diamond-cubic germanium, pair made of a substitutional Sn dopant and a H interstitial defect, at the measured lattice, charge 0, spin 1/2, about C3v symmetry, nucleus: Ge with 4 Ge at 2.45 Å, 4.11 Å from the atom with the most spin, mean of 3 alike / r2SCAN on HSE06 geometries (remark: this charge is never the stable one; sensitive to the k-mesh; rough, as it's sensitive to the k-mesh; the isotropic part lacks core polarization) / isotropic ⁷³Ge hyperfine constant: -9.03 MHz / uniaxial part (A∥ − A<sub>iso</sub>)/2 of the Ge-73 hyperfine tensor: -1.18 MHz
2×1-reconstructed (100) face of silicon with one hydrogen atom chemisorbed on every dimer atom, band of the rock of CH3 bonded to O (mixed with the O-C stretch of CH3 bonded to O; 2 modes per cell) at the reacting site after the step Si-H* + Hf(MeCp)2Me(OMe) → Si-Hf(MeCp)2(OMe)* + CH4, 1.2 nm² cell / rev-vdW-DF2 (remark: the product may have lower forms) / intensity-weighted band centre (harmonic): 1145 cm⁻¹
Me-amd adsorbed on Ru(10-15) precovered with 23.6 B per nm², 1.69 nm² cell, Me-amd: N,N'-dimethylacetamidinate / r2SCAN+rVV10//rev-vdW-DF2 (remark: the same calculation in rev-vdW-DF2 missed its lab check on clean surfaces; the search may have missed a lower arrangement of the layer) / energy of formation from CH<sub>4</sub>(g), NH<sub>3</sub>(g) and H<sub>2</sub>(g): 1.75 eV
amorphous mixed oxide of indium, gallium and zinc in the atomic proportions 1:4:1, O atom (bonded to 1 In and 2 Ga; 3.64 Å from the defect) at interstitial H (charge +1; as a hydroxyl; nearest metals Ga at 2.5 Å, Ga at 2.5 Å, Ga at 2.8 Å, Ga at 2.8 Å and In at 3.0 Å) / r2SCAN meta-GGA (remark: not checked against measurements; a learned potential made the glass; without the cell's charged background, about 0.2 eV higher per unit of positive charge; with the core hole its sign may differ) / initial-state oxygen 1s core-electron binding energy minus its mean value in the film without defects: -0.15 eV / initial-state contribution to the O 1s binding energy shift, referenced to the same atom with no defect present: 0.14 eV
O vacancy in amorphous In-Ga-Sn-Zn oxide (In:Ga:Sn:Zn = 2:1:1:2), 22 sampled sites that can trap electrons, Fermi level at the conduction band minimum / HSE06 (relaxed in HSE06) (remark: a learned potential made the glass; not checked against measurements) / percentage of sites favoring the +2 charge state energetically: 91 % / percentage of sites favoring the 0 charge state energetically: 9 %
wurtzite zinc oxide, pair made of substitutional Ag on the Zn site and substitutional F on the O site, charge +1, spin 1/2, about Cs symmetry, nucleus: Zn with 4 O at 1.95 to 1.99 Å, 3.06 Å from the atom with the most spin, mean of 2 alike / r2SCAN on HSE06 geometries (remark: the isotropic part lacks core polarization) / ⁶⁷Zn isotropic hyperfine interaction A<sub>iso</sub>: -7.05 MHz / ⁶⁷Zn anisotropic hyperfine constant b (A∥ = a + 2b): 1.21 MHz
monoclinic ZrO2 in P21/c, Cl on O's site next to Sc on Zr's site, charge -1, spin 1/2, on the O site with 3 Zr at a mean 2.09 Å, about C1 symmetry, nucleus: Zr with 7 O at 2.03 to 2.30 Å, 4.0 Å from the atom with the most spin / DD-PBE0 on HSE06 geometries (remark: not checked against measurements) / ⁹¹Zr quadrupole coupling constant C<sub>Q</sub>: -27.4 MHz
amorphous indium gallium oxide with an atomic In:Ga ratio of 1:5, O atom (bonded to 1 In and 2 Ga; 2.72 Å from the defect) at an O vacancy holding two H (charge +2; as one H on metal and a hydroxyl; the missing O was bonded to 1 In and 2 Ga; nearest metals Ga at 1.8 Å, Ga at 1.9 Å, In at 2.5 Å, Ga at 3.2 Å and Ga at 3.6 Å) / r2SCAN meta-GGA (remark: such values missed their lab check; a learned potential made the glass) / oxygen-17 quadrupolar coupling C_Q: 4.42 MHz / EFG asymmetry parameter η: 0.64
gallium silicate model compound Si(OH)<sub>3</sub>-OGa(OH)<sub>2</sub>(H<sub>2</sub>O) undergoing Si–O cleavage by HF in aqueous medium, 3 further explicit waters, etchant at 1 mol/L, associative path / LC-ωPBE-D3(BJ)/SMD//B3LYP-D4 (remark: this method missed its lab check; includes the metal's uptake of water; the metal may hold too few waters; forms with a further bridge, which can be much lower, were left out) / Gibbs energy change ΔG for forming the prereaction complex from the separated reactants at 25 °C: -3.9 kJ mol⁻¹
ScAl in Pm-3m, freestanding 1.07 nm (111) film, 11 atomic layers, both faces Al-terminated, 300 K, current along [10-1] / RPBE on rescaled r2SCAN geometries (remark: not checked against measurements) / ballistic conductance per unit width at E − E<sub>F</sub> = -0.2 eV: 3.64 G₀/nm / ballistic conductance per unit width at E − E<sub>F</sub> = -0.1 eV: 3.87 G₀/nm / ballistic conductance per unit width at E − E<sub>F</sub> = +0.1 eV: 3.73 G₀/nm / ballistic conductance per unit width at E − E<sub>F</sub> = +0.2 eV: 1.91 G₀/nm
gaseous Mo(CO)4(py)⁻, doublet, anion of: tetracarbonyl(pyridine)molybdenum / ωB97X-D3(BJ) / Hirshfeld charge on Mo: 0.13 e / least positive net Hirshfeld charge on one coordinated CO: -0.31 e / max. signed Hirshfeld charge on one CO ligand: -0.28 e / summed Hirshfeld atomic charges of the pyridine ligand: 0.03 e / Hirshfeld spin population on the Mo atom: 0.34 / min. Hirshfeld spin pop., single carbonyl ligand: -0.03
unsupported 4-cation-layer slab model of the rutile (P42/mnm) GeO<sub>2</sub> (110) surface, 2×1 cell, with 1 × (O replaced by 2 F) on each face per 36 Å² cell / r2SCAN+rVV10 (remark: not checked against measurements) / average net cation charge from Bader analysis in cation layer 1 from the surface, mean of both surfaces: 2.57 e / average net cation charge from Bader analysis in cation layer 2 from the surface, mean of both surfaces: 2.59 e
Mo in Im-3m, Cl-F pair (Cl on Mo's site and F off-centre on a vacant Mo site), 108-site supercell / PBEsol on rescaled r2SCAN geometries (remark: not checked against measurements; may include binding to the vacancy beside F; the two sharing one site, which wasn't tried, may be lower; the interaction reaches far, so further shells and periodic images may matter; only an order of magnitude, with no vibrational entropy) / log10 of the equilibrium association constant K = [XY]/([X][Y]) in dilute solution at 100 °C (pair and free-solute concentrations per host atom): 20.8 / log10 of the equilibrium association constant K = [XY]/([X][Y]) in dilute solution at 400 °C (pair and free-solute concentrations per host atom): 11.4
reaction Ni(dmap)2(g) + 3/2 [Al(CH3)2Cl]2(g) → NiAl(s) + 1/2 Al(dmap)(CH3)2(g) + 3/2 Al(dmap)Cl2(g) + 5 CH3(g), dmap: 1-dimethylamino-2-propoxide / rev-vdW-DF2 (remark: this method missed its lab check, putting depositions too far uphill) / electronic energy change of the reaction, ΔE: 5.51 eV / reaction free energy at 200 °C with each gas at 1 bar: 1.90 eV / reaction free energy at 300 °C with each gas at 1 bar: 1.25 eV / reaction free energy at 400 °C with each gas at 1 bar: 0.61 eV
anatase TiO2 in I41/amd, Mg on Ti's site next to interstitial H, charge 0, spin 1/2, about Cs symmetry, nucleus: Ti with 6 O at 1.84 to 2.06 Å, 2.06 Å from the atom with the most spin, the lower in isotropic coupling's size of 2 such / HSE06 hybrid DFT (remark: this charge is never the stable one) / isotropic hyperfine parameter a for ⁴⁷Ti: 3.35 MHz / axial component of the ⁴⁷Ti hyperfine tensor, (A∥ − a<sub>iso</sub>)/2: -0.19 MHz / C<sub>Q</sub>(⁴⁷Ti): 17.1 MHz / EFG asymmetry parameter η: 0.47 / N↑ − N↓ in the atom's Voronoi cell: -0.022 electrons / l = 0 projected spin population in the atom's PAW sphere: -0.001 electrons
first intermediate in the aqueous cleavage of the Si-P bond of SiH2(OH)-PH2 (a cluster model of phosphorus-doped silicon) by OH⁻ with N(CH3)4⁺, 3 further explicit waters, etchant at 1 mol/L, its parts already together, associative path; at this point: adduct / B3LYP-D4/C-PCM / Si–P distance to the leaving group: 2.498 Å
ZB indium phosphide, substitutional Fe on the In site, in its lowest form at each charge / r2SCAN meta-GGA / isotropic elastic dipole in charge state 0 (positive for lattice expansion): -5.8 eV
wet-chemical oxidation of silicon by an aqueous HF/H<sub>2</sub>O<sub>2</sub> mixture as modeled at the Si-Si bond of the SiHF<sub>2</sub>-SiH<sub>3</sub> cluster, 3 further explicit waters, etchant at 1 mol/L, its parts already together, multistep oxidation / ωB97M-V/C-PCM//B3LYP-D4 (remark: this method missed its lab check) / Gibbs energy change ΔG for forming the prereaction complex from the separated reactants at 25 °C: 20.2 kJ mol⁻¹ / free energy of the adduct intermediate relative to the isolated reactants at 25 °C: 43.2 kJ mol⁻¹ / ΔG<sub>TS2</sub> relative to the separated reactants, 2 Si-O bond formations with Si-Si and O-O scission, 25 °C: 68.9 kJ mol⁻¹ / G(product complex) − G(separated reactants) at 25 °C: -544.7 kJ mol⁻¹
titanium monosilicide (TiSi) in Pnma, neutral missing Si atom, rich limits set by the pure elements or spontaneous vacancies, ignoring other compounds / RPBE on r2SCAN geometries (remark: not checked against measurements) / defect formation energy (Ti-rich): 1.07 eV / defect formation energy (Si-rich): 2.55 eV
adsorbate-free AlN(10-10), ordered monolayer of the phosphonic acid C10H6F17O3P (R-PO(OH)2 → RPO3H* + H*, R = 1H,1H,2H,2H-perfluorodecyl, H* on a surface anion), 2.16 molecules per nm², 1 per cell / optB88-vdW on rev-vdW-DF2 geometries (remark: this kind of calculation missed its lab check; such changes were mostly too negative; protons moved, so the layer isn't quite the equation's product) / WF shift vs. uncoated substrate (flat-band vacuum-level step): 1.37 eV
the gas-phase protolysis RhCl3 + PH3 → Rh(PH2)Cl2 + HCl / transition-state theory with Eckart tunneling on CCSD(T)//ωB97X-D3(BJ) (remark: the same calculation in ωB97M-V missed its lab check on rates; in ωB97M-V at 300 °C it's limited by collisions, so only an upper bound; a ground state's spin is unsure; needs a change of spin, so may be far slower; overstated, as the saddle lies below the reactants; its basis overbinds saddles with such heavy atoms, so the barrier is probably too low) / log10 k<sub>HPL</sub> (singlet pathway, T = 100 °C, k in cm³/molecule/s): -9.4 / log10 k<sub>HPL</sub> (singlet pathway, T = 200 °C, k in cm³/molecule/s): -9.3 / log10 k<sub>HPL</sub> (singlet pathway, T = 300 °C, k in cm³/molecule/s): -9.3 / log10 k<sub>HPL</sub> (singlet pathway, T = 400 °C, k in cm³/molecule/s): -9.3
β-Si<sub>3</sub>N<sub>4</sub>(0001) surface terminated with 6.0 NH<sub>2</sub> and 6.0 NH per nm², band of the antisymmetric N-H stretch of weakly hydrogen-bonded NH2 bonded to Hf and Si (mixed with the N-H stretch of weakly hydrogen-bonded NH bonded to two Si; one mode per cell) at the reacting site after the step N-H* + Hf(NMe2)4 → N-Hf(NMe2)3* + HNMe2, 1.5 nm² cell / rev-vdW-DF2 (remark: such values missed their lab check in r2SCAN+rVV10; the product may have lower forms) / harmonic frequency: 3419 cm⁻¹
gaseous V(SiMe3)Cl3, name: trichloro(trimethylsilyl)vanadium / ωB97M-V//ωB97X-D3(BJ) / V 3d component of the MO emptied upon vertical ionization: 82 % / Cl 3p component of the MO emptied upon vertical ionization: 15 % / RMS radius of the orbital vacated by vertical ionization: 1.2 Å
amorphous La2Hf2O7, reaction Hf-O + H2 → Hf-H + H-O of one molecule with one Hf-O bond, at one 1.98 Å bond picked for a low transition state, with the attacked Hf bonded to 6 O, and the leaving O to 1 Hf and 2 La at angles of 106° and 128° to the bond / r2SCAN on r2SCAN+rVV10 geometries (remark: barely checked against measurements; a learned potential made the glass; other bonds change too; probably about 0.2 eV too low, to judge by coupled cluster on molecules; the search is unsure in glasses with a metal; the attacked bond doesn't fully break) / activation barrier ΔE‡ referenced to the molecule's most stable precursor state at the bond: 0.69 eV